DFT results

HfF4 (-111), reaction HfCl3* + F* + SiCl4(g) → HfCl4* + SiFCl3(g) at a top Hf atom (originally bonded to 6 F), simulation cell with a 1.78 nm² cross-section parallel to the surface by rev-vdW-DF2//r²SCAN+rVV10 (remark: not checked against measurements; a state may be metastable) => ΔE of ligand uptake 0.29 eV
amorphous multicomponent oxide with In, Ga and Zn cations in a mole ratio of 3:1:1, In atom (bonded to 6 O; 3.47 Å from the defect) at an O vacancy with one H 2.9 Å away (charge -1; as H on metal; the missing O was bonded to 2 In, 1 Ga and 1 Zn; the metals nearest to the vacant site are In at 1.4 Å, Ga at 1.7 Å, In at 2.5 Å, Zn at 2.5 Å and In at 3.6 Å) by LAK on r²SCAN geometries (remark: such values missed their lab check, which had only other elements; a learned potential made the glass; metals trap two of the electrons, and in HSE06 such forms are almost never as stable as charge +1) => C_Q(¹¹⁵In) -259 MHz
gas-phase ion-pair formation e⁻ + Te(NH2)(NEt2) → Te(NEt2)⁺ + NH2⁻ + e⁻ by B2GP-PLYP-D3(BJ)//ωB97X-D3(BJ) (remark: not checked against measurements; a ground state's spin is unsure) => thermochemical onset at 0 K 8.70 eV
BPSG with an atomic ratio B:P:Si = 3:2:14 (modeled as Si28B6P4O75), reaction Si-O + HCl → Si-Cl + H-O of one molecule with one Si-O bond, local geometry of one site selected for a low transition state: Si–O 1.61 Å, Si–O–Si 140°, 4 O nearest neighbours at the attacked Si, 2 Si at the leaving O by transition-state theory on r²SCAN+rVV10 (remark: not checked against measurements; the glass is a bond-switching model; may be several orders of magnitude too high; the highest of 2 saddles; the attacked bond doesn't fully break; no tunnelling or back reaction) => log10(k/s⁻¹) at 25 °C, with the molecule already next to the bond -5.0, log10 of the reaction rate per bond in s⁻¹ at 25 °C, in equilibrium with the gas at 1 bar -13.1
cluster of 2 Fe atoms on bare CoSi2(111) ending in Si-Co-Si, best structure from the search, no reaction with the substrate by RPBE (remark: the same calculation in r2SCAN+rVV10 missed its lab check) => energy per atom to break the cluster up completely into isolated adatoms on the surface -0.77 eV, E_detach (one atom to an isolated adatom) -1.53 eV, per-atom energy with the bulk metal as zero 0.21 eV, energy released per atom on forming the adsorbed cluster from free gas-phase atoms (positive if exothermic) 4.06 eV
anatase titanium(IV) oxide, Ni replacing Ti, spin magnetic moments of 0 and 1 μB in charge states 0 and -1, respectively by DD-r²SCAN (remark: the same atoms are lower as another defect; such values missed their lab check) => free-to-bound emission linewidth at 0 K (electron capture in charge state 0) 0.61 eV
hexagonal lanthanum sesquioxide, N replacing O, spin magnetic moments of 1 and 0 μB in charge states +2 and +1, respectively by DFT-r2SCAN (remark: one charge is never the lowest (negative U); the host also self-traps holes; such barriers missed their lab check, and real ones can be far lower) => Marcus barrier for valence-band hole capture by the +1 charge state 0.00 eV
ordered Mg0.125Zn0.875Se (F-43m, cubic), O replacing Se, ordered alloy, 16e Wyckoff site, Zn3Mg1 coordination, average bond length 2.47 Å, defect-favouring growth limit, μ_O = -3.04 eV and μ_Se = -0.04 eV referenced to the pure elements by r²SCAN with HSE06 band edges (remark: not checked against measurements) => formation energy (charge 0, Fermi level at VBM) 2.02 eV, formation energy ΔE_f with the Fermi level at the center of the bandgap 2.02 eV
α-cristobalite SiO2(101) with 4.9 single silanols per nm², band of the antisymmetric C-H stretch of CH3 bonded to Hf (2 modes per cell) at the reacting site after the step O-H* + Hf(MeCp)2Me(OMe) → O-Hf(MeCp)Me(OMe)* + MeCpH, 1.6 nm² cell by r²SCAN+rVV10 (remark: not checked against measurements; the product may have lower forms) => IR band intensity per simulation cell (electric field along the surface normal) 13 km/mol
polar Pca2₁ phase of HfO2 with 6.25 cat.% Ba and compensating vacancies on 3.12% of O sites, -2% biaxial strain relative to the polar phase's (111) plane, lowest-energy orientation for this phase, one Hf30Ba2O62 SQS cell by HSE06 on r²SCAN+rVV10 geometries (remark: not checked against measurements) => total energy difference with respect to the Pca2_1 ferroelectric film 0.0 meV per formula unit
diamond cubic Si (Fd-3m), Cd on Si's site, net spin 2 μB at charge 0 and 1 μB at charge -1 by DFT-r2SCAN (remark: the spin is unsure) => mass-weighted structural difference ΔQ = (Σ m_i ΔR_i²)^½ between charge states 0 and -1 1.29 amu^½ Å, maximum atomic displacement between charge states 0 and -1 0.07 angstrom
HfO2(001) (monoclinic, hydroxylated, bridging OH at 7.6 nm⁻²), F atom (in C5HF6O2; bonded to C; one of 6 alike) of reacted hexafluoroacetylacetone (enol) (split into C5HF6O2 (on Hf) and H (on O)), θ = 0.95 nm⁻² by r²SCAN+rVV10 (remark: other products may be lower) => bonded F–C distance 1.34 angstrom, height h above the top non-H atom of the adsorbate-free slab 5.6 angstrom
amorphous In-Ga oxide (In:Ga = 1:5), O atom (bonded to 3 Ga; to 1 In and 3 Ga without the defect; 3.93 Å from the defect) at an O vacancy (charge 0; the missing O was bonded to 1 In and 2 Ga; nearest metals In at 1.4 Å, Ga at 1.5 Å, Ga at 2.5 Å, In at 3.4 Å and Ga at 3.6 Å) by DFT-r2SCAN (remark: not checked against measurements; a learned potential made the glass; with the core hole its sign may differ) => ΔE_B(O 1s, initial state) with respect to the pristine-film O average 0.17 eV, defect-induced initial-state shift in the O 1s binding energy of the same atom -0.18 eV
pristine (001) facet of C54-type TiSi2, O atom (bonded to C and Ti, and to Ti of the surface; one of 2 alike) of intact adsorbed Ti(OiPr)4, θ = 0.64 nm⁻² by RPBE ΔSCF on r²SCAN+rVV10 geometries (remark: its lab check passed, but had no case like this; the thin slab distorts; the surface is metastable, as it has a lower form) => O 1s binding energy (referenced to the Fermi level, calibrated to one measured line) 531.25 eV
complex of one oxygen vacancy and 2 hydrogen atoms near the interface of Al2O3 on GaN(0001), 0.8 Å inside the a-Al2O3 layer, measured from interface 1 with the Ga-face (0001) of GaN by DFT-HSE06 (remark: one site in one model) => net magnetic moment (spin only) in charge state 0 0.00 μB
titanium trialuminide (I4/mmm, tetragonal), V_Al–P complex, lowest-energy Al site, P coordinated by 4 Ti and 8 Al, vacancy formation energy included, P referenced to P2 gas and Al to the pure element by r²SCAN+rVV10 on rescaled r²SCAN geometries (remark: not checked against measurements) => dissolution energy neglecting zero-point vibrations -1.65 eV, E_sol incl. r2SCAN ZPE -1.63 eV
wurtzite gallium mononitride (P6_3mc, hexagonal), Ca replacing Ga next to a vacancy on the N sublattice, charge +1, spin 1/2, about Cs symmetry, nucleus: Ga with 3 N at 1.88 to 1.90 Å, with the most spin, mean of 2 alike by DD-PBE0 on HSE06 geometries => e²qQ/h for ⁶⁹Ga 77.3 MHz, Voronoi atomic spin population ρ 0.183 electrons
indium gallium zinc oxide (P2/m, monoclinic), Re replacing Ga, Ga and Zn ordered in rows, charge +2, spin 1, about Cs symmetry, nucleus: In with 6 O at 2.15 to 2.31 Å, 3.69 Å from the atom with the most spin by DD-PBE0 on HSE06 geometries => NQCC of ¹¹⁵In 219 MHz, Voronoi atomic spin population ρ 0.005 electrons
wurtzite AlN with Ca on 16.7% of the cation sites and Si on 16.7% of the cation sites, (0001) film at +3% biaxial strain, one quasi-random Al32Ca8Si8N48 cell, uniform polarization reversal through the layered hexagonal structure by DFT-PBEsol (remark: the same calculation in r2SCAN+rVV10 missed its lab check; real films switch at far lower fields) => intrinsic coercive field from the maximum slope of the switching path, forward 26.9 MV/cm, homogeneous-switching coercive field from the path's steepest slope, backward 26.8 MV/cm
C interstitial near the nitrided SiO2/4H-SiC interface on the polar faces, 5.4 Å into the 4H-SiC from interface 2, the C face, (000-1), of 4H-SiC against nitrided SiO2, bonded to 1 C + 2 Si at charge +2, bonded to 4 Si at charge -2 by TASK (remark: one site in one model; the same calculation in HSE06 missed its lab check) => effective electron correlation energy, U_eff, of the defect in charge state +1 0.66 eV, effective electron correlation energy, U_eff, of the defect in charge state 0 1.20 eV
dissociation of adsorbed SiH4 into adsorbed SiH3 and H on Co/Si-terminated CoSi(100) at a preadsorbed Si coverage of 13.7 nm⁻², 1.17 nm² of surface per periodic cell by r²SCAN+rVV10//rev-vdW-DF2 (remark: the same calculation in rev-vdW-DF2 missed its lab check on clean surfaces' barriers; the slab's lower magnetic state isn't used) => activation barrier relative to the adsorbed reactant 0.64 eV, E_a,rev (from separately adsorbed products) 1.72 eV, apparent activation barrier, referenced to the gas-phase reactant 0.38 eV
CH3CH2I* → C2H5* + I* step on ruthenium(0001) carrying 1.9 preadsorbed 1,3-cyclohexadiene (chd) molecules per nm², 1.59 nm² cell, chd: 1,3-cyclohexadiene by harmonic transition-state theory on rev-vdW-DF2 (remark: this method missed its lab check on clean surfaces' barriers; any barrier to entering the layer is left out; further bonds break past the saddle) => log10(reaction probability per collision from the gas) at 300 °C, site blocking by the layer ignored 0.0
Hf(NEtMe)4 adsorbed on Ge(100)-(2×1), with one OH and one H on each dimer, and every OH on the same side of the row, coverage 0.39 per nm², intact by rev-vdW-DF2//r²SCAN+rVV10 (remark: not checked against measurements; at best metastable, as a reacted form is lower in r2SCAN+rVV10) => E_ads (negative for stable adsorption) -1.09 eV
β-Si3N4(0001) passivated by 6.0 NH2 and 6.0 NH per nm², etch step (*N)2(*NH)SiF + HF(g) + NH3(g) → (*N)(*NH)SiF2 + *NH + NH3(g) (HF breaking the Si-N back bond (to *N), with NH3 as the proton's relay), simulation cell with a 1.50 nm² cross-section parallel to the surface by r²SCAN+rVV10 (remark: this method missed its lab check on barriers; a higher saddle may lie on the way; the saddle covers only a later part of the step; the saddle covers only part of the step) => reverse activation energy from the adsorbed products 0.21 eV
amorphous indium zinc oxide with an atomic In:Zn ratio of 2:1, O atom (bonded to 4 In and 1 Zn; to 3 In and 1 Zn without the defect; 3.10 Å from the defect) at an O vacancy (charge 0; the missing O was bonded to 3 In and 1 Zn; nearest metals In at 1.6 Å, Zn at 1.8 Å, In at 2.0 Å, In at 2.9 Å and In at 3.7 Å) by DFT-r2SCAN (remark: such values missed their lab check; a learned potential made the glass; includes a lasting rearrangement of the glass) => oxygen-17 quadrupolar coupling C_Q 1.29 MHz, electric field gradient asymmetry parameter 0.34
Mo(CH2CHCH2)Cp(CO)2 adsorbed on Mo(321) precovered with 1.8 (Cp) per nm², 1.67 nm² of surface per periodic cell by rev-vdW-DF2 (remark: this method missed its lab check on clean surfaces; an adsorbate's ring lies on the surface, and has nearly left its metal; it may split as it lands; an adsorbed state may be short-lived) => change in adsorption energy relative to the clean surface (positive = weaker binding) 0.53 eV
HfB2 (P6/mmm), interstitial Nb by DFT-r2SCAN (remark: not checked against measurements; may not be converged with the cell's size; it pushes an atom of B off its site) => solution energy of Nb relative to bulk Nb 14.50 eV
vacancy on the Si site near the interface of SiO2 and relaxed Si0.25Ge0.75 (001), mixed O/Si coordination (2 O, 2 Si), 0.2 Å inside a-SiO2 from interface 1 by HISS (remark: one site in one model; a metastable level in HSE06; the defect moves or rebonds away from this site; includes a wider rearrangement of the stack; not converged with the cell's size; the same calculation in HSE06 missed its lab check) => ε(-1/-2) − E_VBM, Si0.25Ge0.75 0.88 eV
clean (-111) face of ZrO2 in the monoclinic phase, Cl atom (bonded to Si) of intact adsorbed SiHCl3, θ = 0.75 nm⁻² by PBEsol ΔSCF on r²SCAN+rVV10 geometries (remark: not checked against measurements; at best metastable, as a reacted form is lower) => Cl 2p3/2 binding energy minus that of Cl bonded to Si in gaseous SiHCl3 -2.43 eV
ordered AlSb0.125As0.875 (F-43m, cubic), Ti in an interstitial position, alloy with ordered site occupancies by DFT-HSE06 (remark: a lower state may be missing; a further charge may be stable; this method missed its lab check) => highest stable defect charge state 2 e, lowest stable defect charge state 0.00 e
In-doped wurtzite GaN with In on 8.33% of cation sites, Ga44In4N48 SQS (one configuration), (0001) film strained biaxially by -3%, homogeneous +P to -P or reverse switching through the layered hexagonal structure by DFT-PBEsol (remark: not checked against measurements) => ferroelectric switching energy barrier 647.3 meV per formula unit, energy of the switched state referenced to the as-built state, dopants staying on the same sites 0.0 meV per formula unit, P_sp (half the switching charge along c) 144.1 μC cm⁻²
Si diffusion along the Σ11 (113)[1-10] symmetric tilt grain boundary in fcc Ir by DFT-PBEsol (remark: the same calculation in r2SCAN missed its lab check) => Arrhenius activation energy for diffusion along [1-10], including any point-defect formation term 3.00 eV, Arrhenius activation energy for diffusion along [33-2], including any point-defect formation term 3.53 eV, activation energy in the easiest direction minus the bulk value -0.60 eV, lowest grain-boundary diffusion activation energy relative to bulk, including the segregation energy -1.14 eV